Q: What does HSE06 hybrid DFT give for sodium gallium arsenide (NaGaAs) (C2/m) (-1% isotropic strain within the (001) plane)?
A: The longest distance from As to its first shell of neighbours is 3.049 Å and the strain normal to the (001) plane is 0.944 %.